zinc oxide (space group P6_3/mmc) by PBE+D3(BJ) -> energy relative to zinc blende 263.4 meV/atom